When CsRb4CuSb2 in R-3m is calculated with PBEsol, the mixing enthalpy with respect to R-3m Cs5CuSb2 and R-3m Rb5CuSb2 is -7.382 meV per atom and the reciprocal of the direction-averaged inverse hole effective mass is 0.875 m0.